DFT results

crystal & theory & remark & result \\
\hline
interface between Nb (110) and BeAl2O4 (100) (olivine structure) & r2SCAN+rVV10 with HSE06 band edges & - & electron injection barrier 4.28 eV \\
GaN/Ga0.7Si0.3O1.65 interface & r2SCAN with hybrid band edges & a learned potential made the glass; this method failed a lab check: barrier for electrons & conduction band offset (Ga0.7Si0.3O1.65 relative to GaN) 1.50 eV \\
Si (110) with a ScSi overlayer, with segregated P & r2SCAN with HSE06 band edges & this method failed its lab check & electron injection barrier 0.40 eV; hole injection barrier 0.72 eV \\
Al(001) on NaCl(001) (rock salt structure) & r2SCAN+rVV10 with HSE06 band edges & - & electron injection barrier 3.21 eV \\
Ge/ZrxHf1−xO2 (x = 0.6) interface & r2SCAN with hybrid band edges & a learned potential made the glass; this method failed its lab check & conduction band offset (Zr0.6Hf0.4O2 relative to Ge) 2.233 eV; valence band offset (hole barrier) 2.783 eV \\
β-Ga2O3 (100) with a Rh3Se8 overlayer & r2SCAN with HSE06 band edges & this method failed its lab check & electron injection barrier 1.01 eV; hole injection barrier 3.17 eV \\
Si (110) with a Mo3Ga overlayer & r2SCAN with HSE06 band edges & this method failed its lab check & electron injection barrier 0.42 eV; hole injection barrier 0.70 eV \\
SiGe (110) with a Ti3Pt overlayer & r2SCAN with HSE06 band edges & this method failed its lab check & electron injection barrier 0.47 eV; hole injection barrier 0.56 eV \\
InGaAs2/Sc0.8B0.2O1.5 interface & r2SCAN with hybrid band edges & a learned potential made the glass; this method failed its lab check & conduction band offset (Sc0.8B0.2O1.5 relative to InGaAs2) 3.041 eV; valence band offset (hole barrier) 2.868 eV \\
B2 TmTl (111)/trigonal SrMg2Sb2 (0001) interface & r2SCAN+rVV10 with HSE06 band edges & this method failed a lab check: a barrier's change between two metals on one substrate; 4f levels left out & electron injection barrier 0.61 eV; hole injection barrier 0.69 eV \\
Mo2N on Ge(001) & r2SCAN with HSE06 band edges & this method failed its lab check & electron injection barrier 0.64 eV; hole injection barrier 0.01 eV \\
CdTe (001) with a TaNi3 overlayer & r2SCAN with HSE06 band edges & this method failed its lab check & electron injection barrier 0.49 eV; hole injection barrier 0.75 eV \\
ZnS (110) with a GdSi2 overlayer & r2SCAN with HSE06 band edges & this method failed its lab check; 4f levels left out & electron injection barrier 1.22 eV; hole injection barrier 2.14 eV \\
ZnO (0001) with a NiP overlayer & r2SCAN with HSE06 band edges & this method failed its lab check & electron injection barrier -0.29 eV; hole injection barrier 2.79 eV \\
cubic SrTl (110)/hexagonal SrAgP (10-10) interface & r2SCAN+rVV10 with HSE06 band edges & this method failed a lab check: a barrier's change between two metals on one substrate & electron injection barrier 0.79 eV; hole injection barrier 0.15 eV \\
GaN (10-10) with a Nb6C5 overlayer & r2SCAN with HSE06 band edges & this method failed its lab check & electron injection barrier 0.64 eV; hole injection barrier 2.51 eV \\
Ge (001) with a ZrGe2 overlayer & r2SCAN with HSE06 band edges & - & electron injection barrier 0.49 eV; hole injection barrier 0.17 eV \\
Pd2Ga on ZnO(0001) & r2SCAN with HSE06 band edges & this method failed its lab check & electron injection barrier -0.04 eV; hole injection barrier 2.54 eV \\
ML WSSe (S side down) supported on NbC (100) & r2SCAN+rVV10 with HSE06 band edges & this method failed a lab check: a barrier's change between two contacts, against spectra & electron injection barrier 0.192 eV; hole injection barrier 1.738 eV \\
Si (001) with a Ru2Si overlayer, with segregated Zn & r2SCAN with HSE06 band edges & this method failed its lab check & electron injection barrier 0.72 eV; hole injection barrier 0.40 eV \\
AlP (001) with a Ca overlayer & r2SCAN with HSE06 band edges & this method failed a lab check: a barrier's change between two contacts on one III–V crystal; this method failed a lab check: a barrier's change between two nitrides or other such compounds on Si or Ge & electron injection barrier 0.03 eV; hole injection barrier 2.22 eV \\
tetragonal WSi2 (110)/rhombohedral KDyS2 (10-14) interface & r2SCAN+rVV10 with HSE06 band edges & this method failed a lab check: a barrier's change between two metals on one substrate; 4f levels left out & electron injection barrier 1.05 eV; hole injection barrier 2.12 eV \\
diamond (110) with a CuS2 overlayer & r2SCAN with HSE06 band edges & this method failed its lab check & electron injection barrier 3.38 eV; hole injection barrier 1.92 eV \\
amorphous SrO on GaAs & r2SCAN with hybrid band edges & a learned potential made the glass; this method failed its lab check & conduction band offset (SrO relative to GaAs) 1.093 eV; valence band offset (hole barrier) 1.801 eV \\